Simulation summary

At the DFT (r2SCAN) level, Zr5Ru6Zn (Immm) shows a L* of 75, an a* coordinate in CIELAB color space of 2, a colour coordinate b* of -2 and a chroma in the CIE L*a*b* colour space of 3.

According to DFT (r2SCAN), orthorhombic Zn5Au3 (Cmmm) has a L* of 91, an a* coordinate in CIELAB color space of -1, a colour coordinate b* of 4 and a chroma in the CIE L*a*b* colour space of 4.

At the DFT (r2SCAN) level, tetragonal Pt5Ir4Rh4 (I4/m) shows a L* of 91, an a* coordinate in CIELAB color space of 0.00, a colour coordinate b* of 2 and a chroma in the CIE L*a*b* colour space of 2.

At the DFT (r2SCAN) level, tetragonal Cu6RhNi (P4/mmm) shows a L* of 81, an a* coordinate in CIELAB color space of 1, a colour coordinate b* of -2 and a chroma in the CIE L*a*b* colour space of 2.

At the DFT (r2SCAN) level, cubic GaFeMnTi (F-43m) shows a L* of 75, an a* coordinate in CIELAB color space of 6, a colour coordinate b* of 1 and a chroma in the CIE L*a*b* colour space of 7.

At the DFT (r2SCAN) level, orthorhombic Sn2InAg3 (Cmcm) shows a L* of 90, an a* coordinate in CIELAB color space of 1, a colour coordinate b* of 2 and a chroma in the CIE L*a*b* colour space of 2.

According to DFT (r2SCAN), orthorhombic PdIrSi (Pnma) has a L* of 77, an a* coordinate in CIELAB color space of 0.00, a colour coordinate b* of 3 and a chroma in the CIE L*a*b* colour space of 3.

According to DFT (r2SCAN), orthorhombic Pd2Ni2La3Si4 (Immm) has a L* of 71, an a* coordinate in CIELAB color space of 2, a colour coordinate b* of 2 and a chroma in the CIE L*a*b* colour space of 3.

At the DFT (r2SCAN) level, orthorhombic AuBa2Si (Cmcm) shows a L* of 66, an a* coordinate in CIELAB color space of -4, a colour coordinate b* of 7 and a chroma in the CIE L*a*b* colour space of 8.

At the DFT (r2SCAN) level, tetragonal GaIrMo (I4mm) shows a L* of 79, an a* coordinate in CIELAB color space of 3, a colour coordinate b* of -1 and a chroma in the CIE L*a*b* colour space of 3.

According to DFT (r2SCAN), monoclinic CuNiCa (Cm) has a L* of 79, an a* coordinate in CIELAB color space of 0.00, a colour coordinate b* of 2 and a chroma in the CIE L*a*b* colour space of 2.

At the DFT (r2SCAN) level, Yb2Ru2O7 (Fd-3m) shows a L* of 56, an a* coordinate in CIELAB color space of 4, a colour coordinate b* of 4 and a chroma in the CIE L*a*b* colour space of 6.